Task: estimate the HSE result for an O vacancy with added F near the interface of SiO2 on the polar faces of GaN (amorphous SiO2 on GaN(0001) (Ga face), interface no. 1, 1.2 Å from the interface into the SiO2) (remark: one site in one model; includes a wider rearrangement of the stack; not checked against measurements).
Answer: E_bind(F) referenced to F interstitial 4.2 Å deep in a-SiO2, EF = EC of GaN, positive for binding 1.59 eV